Simulation summary

Q: What does r2SCAN with HSE06 band edges + a polaron self-interaction correction give for Li on Si's site in Si2CN4 in Aea2 (with chemical potentials relative to the elements of -1.95 eV for Li and -2.98 eV for Si) (remark: the host itself is unstable; the chemical potentials are unsure; not checked against measurements)?
A: The formation energy with Fermi level at valence band top (charge -2) is 9.22 eV and the formation energy with Fermi level in mid gap is 3.45 eV.

Q: What does PBE0-D3(BJ)//ωB97X-D3(BJ) give for the gas-phase dissociative ionization e⁻ + VHEt3 → VEt3 + H⁺ + 2 e⁻ (remark: not checked against measurements)?
A: The thermochemical threshold energy at 0 K is 15.69 eV.

Task: estimate the rev-vdW-DF2 result for the band of the bend of OH bonded to Hf and Si (one mode per cell) at the reacting site after the step O-HfCl3* + MeOH → O-HfCl2(OMe)* + HCl (earlier: HfCl4 binds at O-H and loses Cl as HCl) on α-cristobalite SiO2(101) with 4.9 single silanols per nm² (1.6 nm² cell) (remark: such values missed their lab check in r2SCAN+rVV10; the product may have lower forms).
Answer: harmonic wavenumber 1037 cm-1

Q: What does r2SCAN+rVV10//rev-vdW-DF2 give for the reaction Nb(CH3)3Cl2* → Nb(CH3)3Cl* + Cl* on Si-terminated NbSi2(10-12) precovered with 7.8 Cl per nm² (1.53 nm² cell) (remark: the same calculation in rev-vdW-DF2 missed its lab check on clean surfaces' barriers; the layer has a lower arrangement that the search missed; the surface itself rearranges; the layer rearranges into a higher form than its reference, and a lower one may exist)?
A: The energy of the transition state relative to the gas-phase reactant is 3.25 eV.

Task: estimate the B3LYP-D4/C-PCM result for the first transition state in the aqueous cleavage of the Si-C bond of Si(OH)3-CH3 (a cluster model of a low-k organosilicate) by acid hydrolysis with H3O⁺ (2 further explicit waters, etchant at 1 mol/L, dissociative path; at this point: Si-C breaks and H transfer).
Answer: Si-C distance (bond to the leaving group) 1.992 Å and magnitude of the imaginary frequency 565 cm-1

Q: What does HSE06 give for substitutional Os on the Ga site (OsGa) in ZB gallium arsenide (charge 0, spin 1/2, about C3v symmetry, nucleus: Ga with 4 As at 2.45 to 2.46 Å, 4.09 Å from the atom with the most spin, mean of 3 alike) (remark: sensitive to the k-mesh; the isotropic part lacks core polarization)?
A: The principal ⁶⁹Ga hyperfine value (smallest in size) is 214 MHz, the principal ⁶⁹Ga hyperfine value (middle in size) is 217 MHz and the principal ⁶⁹Ga hyperfine value (largest in size) is 240 MHz.

Task: estimate the r2SCAN-D4//rev-vdW-DF2 result for solid Al(C13H30N3S)(Me)2 (C13H30N3S has SMILES CC(C)(C)N=S(C)(=NC(C)(C)C)[N-]C(C)(C)C) (type: molecular crystal, space group: P21/c, Z (primitive): 8, model: ordered (actual crystal disordered)) (remark: the same calculation in rev-vdW-DF2 missed its lab check on differences between like compounds).
Answer: static sublimation energy (no vibrations) 98.6 kJ/mol, sublimation enthalpy at 298 K (estimated as the static energy minus 2RT) 93.6 kJ/mol and D4 dispersion part of the static sublimation energy 67.4 kJ/mol

Task: estimate the r2SCAN ΔSCF on r2SCAN+rVV10 geometries result for a C atom (bonded to 3 H and C; C-C 1.50 Å) of intact adsorbed Si(OEt)4 on monoclinic HfO2(-111) fluorinated to 18.3 F atoms/nm² (θ = 0.76 nm⁻²) (remark: its lab check passed, but had no case like this; the surface is metastable, as it has a lower form; a bond of the surface opens).
Answer: core-level C 1s binding energy (from the vacuum level of the adsorbate-free surface, calibrated to one measured line) 291.08 eV